First-principles data

According to r²SCAN + T-matrix and Boltzmann transport, Ni on Ga's site in α-Ga2O3 [R-3c] (charge -1, 2 unpaired electrons, no free-carrier scattering, 1e20 defects/cm³, 300 K, relaxation-time approximation) (remark: this method missed its lab check on dopants that give free carriers; the defect's scattering is probably a little low; leaves out scattering by the defect's spin or reorientation) has a phonon frequency at 50% thermal conductivity accumulation of 2.6 THz and a phonon mean free path at 50% cumulative thermal conductivity of 69 nm.
According to HSE06 (partly with r²SCAN force constants) + T-matrix and Boltzmann transport, the Ti(C) defect in 4H-carborundum (4H, Ti on the C(h) site, off-center (interstitial–vacancy-like), q = +1, 1 unpaired electron, 1×10²⁰ cm⁻³, no free-carrier scattering, T = 300 K, RTA) (remark: the same calculation in r2SCAN missed its lab check on dopants that give free carriers; the defect's scattering is probably a little low; leaves out scattering by the defect's spin or reorientation; from a small supercell, whose images affect the defect strongly) has a phonon frequency at 50% thermal conductivity accumulation of 2.4 THz and a phonon mean free path at 50% cumulative thermal conductivity of 2200 nm.